* monoclinic ZrO2 (space group P21/c), Cl on O's site next to N on O's site, charge -1, spin 1/2, on the O site with 4 Zr at a mean 2.21 Å and the O site with 3 Zr at a mean 2.09 Å, about C1 symmetry, nucleus: Zr with 7 O at 2.06 to 2.30 Å, 5.56 Å from the atom with the most spin: HSE06 (remark: not checked against measurements) ⁹¹Zr nuclear quadrupole coupling constant (NQCC) -25.6 MHz, EFG asymmetry parameter η 0.35